We ran AM05 on NbSSe (space group P3m1, #156) (remark: doubtful) and found that its density of states within about 0.4 eV of the Fermi level is 0.686 states/eV per atom.